First-principles data

When a neutral Mo-on-Te antisite defect (Mo_Te) (site 1 of 4) in TiMo3Te8 (Cm, No. 8) (24-site supercell, all Δμ = 0 relative to the elemental phases) is calculated with rVV10, the E_form is 3.35 eV.
When a (110)-oriented surface of RhNiCuGa (F-43m, No. 216) (slab thickness = 8.2 Å) is calculated with DFT-HSE06, the calculated E_gap is 0.00 eV.
When a (100)-oriented surface of VCuAl (P4/nmm, No. 129) (slab thickness = 7.6 Å) is calculated with DFT-PBEsol, the density of electronic states g(E) within roughly 0.2 eV on either side of the Fermi level is 0.659 states/eV per atom.
We ran DFT-PBEsol on a (10-11)-oriented surface of MgPt3Ga3 (R-3, No. 148) (slab thickness = 11.0 Å) and found that its density of electronic states g(E) within roughly 0.2 eV on either side of the Fermi level is 0.328 states/eV per atom.
We ran rev-vdW-DF2 on a (100)-oriented surface of VWRu (P4/nmm, No. 129) (slab thickness = 4.5 Å) and found that its density of electronic states g(E) within roughly 0.2 eV on either side of the Fermi level is 0.890 states/eV per atom, its DOS spin polarization near EF is 19.83 % and its maximum site-projected spin moment is 0.746 Bohr magnetons.
We ran SevenNet-l3i5 (machine-learned potential) on a neutral Te-on-Nb antisite defect (Te_Nb) in NbTe5 (Cmcm, No. 63) (36-atom host supercell, Nb-rich regime) (remark: doubtful: it includes the strain energy of another functional's geometry) and found that its E_form is 3.21 eV.
We ran DD-RSH-CAM on a neutral Na-on-Si antisite defect (Na_Si) in NaLiSiH6 (P312, No. 149) (72-atom simulation cell) (remark: doubtful) and found that its total spin magnetic moment of the cell is 0.499 Bohr magnetons and its maximum site-projected spin moment is 0.038 Bohr magnetons.
When a neutral In-on-Co antisite defect (In_Co) in Co2Ni2InSb (P-6m2, No. 187) (36-atom simulation cell) is calculated with DFT-PBEsol (remark: not the ground state), the density of electronic states g(E) within roughly 0.4 eV on either side of the Fermi level is 0.898 states/eV per atom, the DOS spin polarization near EF is -39.69 % and the maximum site-projected spin moment is 1.163 Bohr magnetons.
We ran rVV10 on PdSnS4 (P2/m, No. 10) (remark: doubtful: it relaxed to a cell whose proportions differ from the given one's by over 8%) and found that its density of electronic states g(E) within roughly 0.2 eV on either side of the Fermi level is 0.080 states/eV per atom.
When the (0001) surface of Ti3Pd4In2 (P-3m1) (8.5 Å film) is calculated with DFT (LDA) (remark: doubtful), the maximum site-projected spin moment is 0.000 Bohr magnetons.
We ran DFT-PBEsol on Ag incorporated on the K sublattice (Ag_K) in Fr2KFeF6 (Fm-3m, No. 225) (sublattice concentration 1/4) and found that its total spin magnetic moment of the cell is 20 Bohr magnetons and its maximum site-projected spin moment is 4.142 Bohr magnetons.
We ran DFT-PBEsol on a (100)-oriented surface of AgCl (P42/mnm, No. 136) (slab thickness = 14.1 Å) and found that its VBM depth below vacuum is 5.97 eV. As measured, AgCl (Fm-3m) has an ionisation energy of 6 eV (photoemission threshold).
When Si incorporated on the Sb sublattice (Si_Sb) in MgAuSb (I-4m2, No. 119) (1-in-8 doping, with -2% equibiaxial strain parallel to (001)) is calculated with DFT-PBEsol, the cell length a is 4.470 Å, the unit-cell edge length c is 6.491 Å, the average nearest-neighbor distance at the 4-coordinate dopant site is 2.574 Å and the relative change in mean atomic volume is -1.949 %.
We ran DFT-HSE06 on a (101)-oriented film of TaAl6 (roughly 8 Å in thickness, a {771} face of the cubic parent, outermost aluminum substituted with indium) and found that its calculated E_gap is 0.00 eV.
We ran DFT-PBEsol on a (10-11)-oriented surface of hexagonal YSi2 (slab thickness = 13.1 Å) and found that its surface energy γ is 0.76 J m⁻².
When ordered Ba0.25Sr0.75O (Amm2, No. 38) is calculated with MACE-MPA-0 (machine-learned potential) (remark: doubtful: the cell and its end members may not have kept one structure), the mixing energy relative to BaO and SrO in the P42/mnm structure is 6.674 meV atom⁻¹.
When a (100)-oriented surface of RhNi3 (Pmmn, No. 59) (slab thickness = 8.2 Å) is calculated with DFT-r2SCAN, the magnetic moment per atom is 0.89 μ_B/atom.
When Fe incorporated on the Mo sublattice (Fe_Mo) in TiMoCoAl (F-43m, No. 216) (sublattice concentration 1/8) is calculated with DFT-r2SCAN, the density of electronic states g(E) within roughly 0.4 eV on either side of the Fermi level is 0.631 states/eV per atom, the DOS spin polarization near EF is 1.82 %, the total spin magnetic moment of the cell is 31 Bohr magnetons and the maximum site-projected spin moment is 2.744 Bohr magnetons.
When a (101)-oriented surface of V5Cr4Zn (P4/mmm, No. 123) (slab thickness = 11.4 Å) is calculated with HSE12s, the calculated E_gap is 0.00 eV.
We ran DFT (LDA) on a neutral vacant Y site (Va_Y) (next to 3 Ge and 3 Te) in Y8GaGe3Te4 (R-3m, No. 166) (32-site supercell, all Δμ = 0 relative to the elemental phases) (remark: doubtful: it includes the strain energy of another functional's geometry) and found that its E_form is 4.85 eV.
We ran r²SCANh on BaHfP2O8 (C2/m) and found that its calculated widest DOS gap near the Fermi level EF is 6.563 eV and its calculated electronic gap between occupied and empty levels is 6.563 eV.
We ran DFT-HSE06 on SrMgAg2Zn2 (P-3m1, No. 164) and found that its density of electronic states g(E) within roughly 0.2 eV on either side of the Fermi level is 0.347 states/eV per atom.
We ran DFT-r2SCAN on Hf3Ti4C2N5 (R3m, No. 160) and found that its density of electronic states g(E) within roughly 0.4 eV on either side of the Fermi level is 0.327 states/eV per atom.
We ran r²SCAN+SOC on a neutral Pt vacancy in Sr6RhPt (P-31c) (32-atom cell, from the pure elements) (remark: doubtful: it includes the strain energy of another functional's geometry) and found that its E_form is 1.83 eV.